r2SCAN meta-GGA predicts that InTaSe2 (P-6m2) has a formation energy of -0.71 eV/atom. r2SCAN meta-GGA gives Li7P2Cl (R3m, no. 160) a cell volume per atom of 16.5 Å³ per atom. HSE06 hybrid DFT predicts that LuSI (Pmmn, no. 59) has a theoretical minimum vertical gap between the valence and conduction bands of 3.48 eV. HSE06 hybrid DFT gives KAgF4 (C2/m) a theoretical VBM–CBM gap of 3.96 eV. r2SCAN's bands fitted to HSE06's (with spin-orbit coupling) gives Sr2TiGeO6 (Fm-3m) (temperature: 600, bands: hse06, doping: 21) a bandgap of the input band structure (HSE06 with spin-orbit coupling, negative if the bands overlap) of 4.42 eV. r2SCAN, of the electrons alone, at long wavelengths predicts that KCuTe (P63/mmc, no. 194) has a Δn of 0.824. rev-vdW-DF2 gives Ca3Cu2O5 (Immm, no. 71) a formation energy of -2.20 eV/atom. r2SCAN meta-GGA gives LuHfPb (P4/nmm, no. 129) a calculated density of 12.24 g/cm3, a cohesive energy per atom of 4.90 eV/atom and a N(E_F) of 0.44 per eV per atom.